{"compound": "ferroelectric LiTaO3", "space_group": "R3c", "system": "Sn-on-Ta substitution, with the pure elements as reservoirs", "method": "r2SCAN with HSE06 band edges", "remark": "not checked against measurements", "midgap formation energy [eV]": 5.43, "favoured charge state with the Fermi energy at the middle of the band gap [e]": -1}
{"compound": "TiSi2", "space_group": "Cmcm", "system": "randomly placed Si atoms on Ti sites, 6.1 per 100 lattice sites, or 18% of the Ti sites, atoms at rest, averaged over directions", "method": "PBEsol + Kubo-Greenwood", "remark": "not checked against measurements; many defects may have changed form on relaxing", "residual (zero-temperature) resistivity [μΩ-cm]": 141, "residual resistivity per unit defect concentration [μΩ cm per % of sites]": 23}
{"compound": "2×1-reconstructed Ge(100) with both atoms of each dimer terminated by one H apiece", "system": "reaction GeH4 → GeH3* + H*, 1.28 nm² cell", "method": "r2SCAN+rVV10", "remark": "this method missed its lab check on barriers", "transition-state energy relative to the adsorbed state [eV]": 1.95, "ΔETS (vs. separated reactants) [eV]": 1.74}
{"compound": "Si substituting for Cu at the metastable form of the coincidence interface of Al-terminated θ-CuAl2(001) with Ta-terminated WC-type TaN(0001)", "system": "substituting on the most open Cu site, one solute atom per 1.08 nm², matched at 3:15 surface cells, rotated by 15°, TaN strained by 0.1% and -3.7%", "method": "r²SCAN", "remark": "not checked against measurements; an idealized interface, with no sites tried inside the TaN; the clean interface may be only metastable", "E_seg vs. substitutional solute in bulk CuAl2 (E_seg < 0: segregation favored) [eV]": -1.27}
{"compound": "α-quartz SiO2(0001) with a surface F density of 9.7 nm⁻²", "system": "etch step (*O)SiF3 + HCl(g) → *OH + SiClF3(g) (HCl breaking the last Si-O back bond; once the site has reacted with 1 HF), 1.44 nm² cell", "method": "r2SCAN+rVV10", "remark": "one edge is a state of the slab's back", "calculated band gap of the thin slab before the reaction step, including surface states [eV]": 6.56, "calculated band gap of the thin slab at the transition state, including surface states [eV]": 5.65, "calculated electronic gap of the thin product slab (surface states included, no gas-phase products present) [eV]": 6.25}
{"compound": "amorphous oxide with a metal composition of In:Ga:Zn = 2:1:3", "system": "Ga atom (bonded to 5 O at 1.82 to 2.15 Å), defect-free, quenched sample 2", "method": "r²SCAN", "remark": "such values missed their lab check; a learned potential made the glass", "⁷¹Ga quadrupole coupling C_Q (eQV_zz/h) [MHz]": -30.3, "EFG tensor asymmetry": 0.35}
{"compound": "surface obtained by adsorbing 0.8 HF per nm² on bare a-HfO2", "system": "reaction HF(g) → HF(surface, split or whole), 1.20 nm² cell", "method": "RPBE//r2SCAN+rVV10", "remark": "not checked against measurements; one patch of a glass that a learned potential made", "mean differential reaction energy over the range from zero to this coverage [eV]": -2.10}
{"compound": "Ni(PF3)4 adsorbed on Ni/Si-terminated NiSi(111) precovered with 2.6 H per nm²", "system": "1.54 nm² cell", "method": "r2SCAN+rVV10//rev-vdW-DF2", "remark": "the same calculation in rev-vdW-DF2 missed its lab check on clean surfaces", "adsorption energy E_ads (negative = bound) [eV]": -0.61, "E_ads − E_ads(clean surface), positive if weaker [eV]": 0.02}
{"compound": "isolated neutral Mg–Sc atom pair", "system": "lowest electronic state found, relative to the separate atoms", "method": "scalar-relativistic Hartree-Fock", "remark": "not checked against measurements", "interaction energy ΔE_int at 2.8 Å [eV]": 0.763}
{"compound": "bare Cu(111) versus methylated amorphous SiO2 (SiOCH model) with 2.8 Si-CH3 per nm² and 1.4 OH per nm²", "system": "initial uptake of RuO4 after the inhibitor 1-hexyne (100 Pa; a layer with a one-molecule gap in each cell wherever it stays), precursor at 10 Pa", "method": "transition-state theory on rev-vdW-DF2//r2SCAN+rVV10 (no better than guessing on published processes)", "remark": "this method missed its lab check on sticking probabilities; first steps on ideal surfaces, not a film's selectivity; one patch of a glass that a learned potential made; the slab may have a lower form; this approach missed its lab check on selectivity; uptake on Cu(111) may be too high; uptake on SiOCH may be too low", "log10 of the uptake selectivity for Cu(111) over SiOCH (ratio of rates) at 150 °C": 13.8, "log10 of the uptake selectivity for Cu(111) over SiOCH (ratio of rates) at 250 °C": 11.9, "log10 of the uptake selectivity for Cu(111) over SiOCH (ratio of rates) at 350 °C": 10.6}
{"compound": "W(110) (clean surface)", "system": "F atom (bonded to W of the surface) of reacted hexafluorobutadiene (split into 3 × F (on W) and C4F3 (on W)), coverage 0.88 per nm²", "method": "PBEsol ΔSCF on r2SCAN+rVV10 geometries", "remark": "its lab check passed, but had no case like this; other products may be lower", "Fermi-referenced F 1s XPS binding energy calibrated to a single measured peak [eV]": 683.84}
{"compound": "gaseous GeCl2", "method": "ωB97M-V//PBE0-D3(BJ)", "ground-spin-state multiplicity": 1}
{"compound": "4H-SiC (P63mc) with Sb on 6.25% of the C sites (3.0×10²¹ cm⁻³)", "system": "periodic array of neutral dopants, site beside 4 Si (hexagonal), at the undoped r2SCAN lattice, site symmetry 3m, no spin-orbit coupling", "method": "r²SCAN", "remark": "not checked against measurements; another form is close in energy, and other methods may prefer it; the valence band edge is ill-defined", "change in energy with doping of the lowest level split from the top of the valence band, for majority spin [eV]": -0.390, "spectral weight carried by the lowest level split from the top of the valence band, for majority spin [%]": 65, "shift of the second-lowest majority-spin VBM-derived level upon doping [eV]": 1.776, "majority-spin spectral weight of the second-lowest level of the split valence band edge [%]": 24}
{"compound": "the reaction MoO2F2(g) + 8/3 BH3(g) → Mo(s) + 2/3 BF3(g) + 2 BH2OH(g) + H2(g)", "method": "optB88-vdW//rev-vdW-DF2", "remark": "this method missed its lab check, putting depositions too far uphill", "reaction energy (electronic) [eV]": -4.93, "reaction free energy ΔG(T = 200 °C, pi = 1 bar for each gas) [eV]": -4.56, "reaction free energy ΔG(T = 300 °C, pi = 1 bar for each gas) [eV]": -4.53, "reaction free energy ΔG(T = 400 °C, pi = 1 bar for each gas) [eV]": -4.50}
{"compound": "the gas-phase reaction Ge(NHtBu)4 → Ge(NH2)(NHtBu)3 + Me2C=CH2", "method": "transition-state theory on r2SCAN-D4//PBE0-D3(BJ)", "remark": "not checked against measurements", "log10 of the first-order rate coefficient at the high-pressure limit, in s⁻¹, at 200 °C": -15.7, "log10 of the first-order rate coefficient at the high-pressure limit, in s⁻¹, at 300 °C": -10.7, "log10 of the first-order rate coefficient at the high-pressure limit, in s⁻¹, at 400 °C": -7.2}
{"compound": "reaction Ni(Cp)* → Ni* + (Cp)* on Al/Ni-terminated NiAl(110) precovered with 12.8 Al per nm²", "system": "0.94 nm² cell", "method": "r2SCAN+rVV10//rev-vdW-DF2", "remark": "the same calculation in rev-vdW-DF2 missed its lab check on clean surfaces' barriers; the barrier may be too high, as the path starts above the reactants' lowest state; the saddle is mainly another motion than the bond's breaking", "intrinsic activation energy of the surface step, from the adsorbed reactant [eV]": 1.25}